Calculated properties

Compound & Symmetry & Functional & Result \\
\hline
TlCdICl2 & Imma & r2SCAN+rVV10 & magnetization M 0.00 μB per atom \\
Ni5MnO6 & P-3m1 & r2SCAN+U & magnetization M 0.00 μB per atom \\
perovskite RbMnF3 & Pm-3m & r2SCAN+U & volume 15.3 Å³ per atom \\
FeAl3O6 & R3 & r2SCAN+U, at 300 K with vibrations & r2SCAN+U volume at 300 K including vibrational effects 9.02 Å³ per atom \\
CuCoF6 & Imma & r2SCAN+U & E_form -1.88 eV/atom \\
NiO & Fm-3m & r2SCAN+U+rVV10 & magnetization M 0.00 μB per atom \\
HfTiN2Cl2 & P21/m & DFT-HSE06 & calculated E_gap 2.20 eV \\
NaSrCu2F7 & C2/c & DFT-HSE06 & calculated smallest direct gap 4.50 eV \\